According to HSE06, the point defect Mg_Sr in cubic perovskite SrSiO3 (sublattice concentration 1/8) has a computed largest gap near EF of 4.984 eV and a computed E_LUMO − E_HOMO of 4.984 eV. At the OFR2 level, tetragonal Mg6AuZn in I4/mmm shows a density of electronic states g(E) within roughly 0.2 eV on either side of the Fermi level of 0.348 states/eV per atom. At the PBEsol level, tetragonal TaPd in P4/mmm shows a lowest Γ-point phonon frequency excluding acoustic modes (imaginary reported as negative) of 130.2 cm-1. At the M05-2X level, LiNbO3-type LiUO3 shows a computed E_LUMO − E_HOMO of 7.909 eV and a maximum local spin moment of 1.033 μB.